Crystal & Symmetry & System & Theory & Remark & Result \\
\hline
tetragonal Sr$_3$SnHf$_2$O$_9$ & P4/mmm & pressure: 1.5 GPa & r²SCAN & - & hole effective mass (harmonic mean over directions) 1.320 m₀ \\
tetragonal CsSrBi & P4/nmm & pressure: 3 GPa & LDA & - & hole effective mass (harmonic mean over directions) 0.684 m₀; shear modulus (VRH average) 4.14 GPa; E$_{Hill}$ 11.87 GPa; C$_{11}$ 39.96 GPa; C$_{12}$ 22.03 GPa \\
orthorhombic MgHgZnTe$_3$ & Imm2 & +1.8% shear deformation between [010] and [001] & TPSS & - & hole effective mass (harmonic mean over directions) 0.210 m₀ \\
CI4 & Fdd2 & - & r2SCAN+D3(BJ) & doubtful & hole effective mass (harmonic mean over directions) 1.786 m₀ \\
tetragonal Sr$_4$OSe$_3$ & P4/mmm & - & r2SCAN-L & - & hole effective mass (harmonic mean over directions) 0.564 m₀ \\
C8H18N2Te4 & C2/m & at 0.5 GPa & LDA & - & hole effective mass (harmonic mean over directions) 2.401 m₀ \\
cubic KBaHgSb & P$\bar{4}$3m & - & LDA & - & hole effective mass (harmonic mean over directions) 0.266 m₀ \\
monoclinic In$_2$F$_3$ & C2/m & - & r²SCAN & - & hole effective mass (harmonic mean over directions) 0.776 m₀ \\
Mg2LaTaO6 & R-3 & +3% uniaxial strain along [11-20], other dimensions held & N12 & doubtful & hole effective mass (harmonic mean over directions) 2.991 m₀ \\
triclinic C$_4$H$_5$BrIN$_3$ & P$\bar{1}$ & - & r2SCAN+D3(BJ) & doubtful & hole effective mass (harmonic mean over directions) 5.794 m₀ \\
tetragonal AgCuAl$_2$S$_4$ & I$\bar{4}$2m & +1.5% biaxial strain parallel to (001), zero out-of-plane strain & SCAN & - & hole effective mass (harmonic mean over directions) 0.757 m₀ \\
triclinic InAsS$_3$Se & P1 & keeping the InPS$_3$Se lattice & rSCAN & - & hole effective mass (harmonic mean over directions) 0.849 m₀ \\
orthorhombic Sb$_2$MoO$_6$ & Aea2 & - & r²SCAN & doubtful & hole effective mass (harmonic mean over directions) 3.182 m₀ \\
tetragonal ZrGeO$_4$ & P4/nbm & (001) biaxial strain, ε = +2% & GGA-PBEsol & doubtful & hole effective mass (harmonic mean over directions) 1.011 m₀ \\
Pb2Cd2SSe3 & R3m & - & SG4 & - & hole effective mass (harmonic mean over directions) 0.625 m₀ \\
cubic Sr$_2$UCdO$_6$ & Fm$\bar{3}$m & - & GGA-PBEsol & doubtful & hole effective mass (harmonic mean over directions) 1.144 m₀ \\
triclinic C$_{24}$H$_{22}$N$_2$O$_4$ & P$\bar{1}$ & pressure: 1.5 GPa & GLLB-SC & doubtful & hole effective mass (harmonic mean over directions) 2.231 m₀ \\
triclinic C$_6$H$_8$B$_2$O$_4$ & P$\bar{1}$ & - & rVV10 & doubtful & hole effective mass (harmonic mean over directions) 1.644 m₀ \\
Rb3NbO4 & I-42m & +1.5% biaxial strain in the (100) plane & GGA-PBEsol & - & hole effective mass (harmonic mean over directions) 3.431 m₀; strain energy 1.113 meV/atom; mean biaxial stress (tension positive) 0.532 GPa \\
CdZn4S2Se3 & R3m & - & mBJ & - & hole effective mass (harmonic mean over directions) 0.484 m₀ \\
LiAlSe2 & I-42d & -0.8% uniaxial strain along [100] & SCAN & - & hole effective mass (harmonic mean over directions) 0.602 m₀ \\
orthorhombic BiNS$_2$F$_6$ & Cmmm & - & HSE06+D3 & doubtful: two programs disagree under rev-vdW-DF2 & hole effective mass (harmonic mean over directions) 1.486 m₀ \\
hexagonal SrPdO$_3$ & P6$_3$/mmc & keeping the BaPdO$_3$ lattice & SCAN & - & hole effective mass (harmonic mean over directions) 2.286 m₀ \\
triclinic C$_{18}$H$_{12}$P$_4$ & P$\bar{1}$ & pressure: 2 GPa & HLE17 & - & hole effective mass (harmonic mean over directions) 1.017 m₀ \\
triclinic C$_{10}$H$_{24}$Cu$_2$N$_4$O$_8$ & P$\bar{1}$ & pressure: 4 GPa & LDA & not the ground state; doubtful: the gap is so narrow that the bands may be inverted & hole effective mass (harmonic mean over directions) 2.680 m₀ \\
hexagonal K$_2$ScInO$_4$ & P$\bar{6}$m2 & (0001) biaxial strain, ε = +1% & HSE & doubtful & hole effective mass (harmonic mean over directions) 1.243 m₀ \\
monoclinic Rb$_2$ScSbSe$_4$ & P2/m & - & SCAN & doubtful & hole effective mass (harmonic mean over directions) 0.554 m₀ \\
monoclinic SnPtSSe$_3$ & Cm & - & rev-vdW-DF2 & - & hole effective mass (harmonic mean over directions) 0.271 m₀; median photon energy of the optical transitions 2.584 eV \\
rhombohedral In$_3$ScO$_6$ & R$\bar{3}$ & - & GGA-PBEsol & doubtful & hole effective mass (harmonic mean over directions) 2.102 m₀ \\
litharge (PbO) & - & +2.25% shear deformation between [100] and [001] & TASK & - & hole effective mass (harmonic mean over directions) 2.779 m₀ \\
hexagonal BaAlBO$_3$F$_2$ & P6$_3$/m & pressure: 8 GPa & HSE & doubtful & hole effective mass (harmonic mean over directions) 4.849 m₀ \\
C12H8AgN5Te3 & C2 & - & rVV10 & doubtful: the cell isn't fully relaxed & hole effective mass (harmonic mean over directions) 0.717 m₀ \\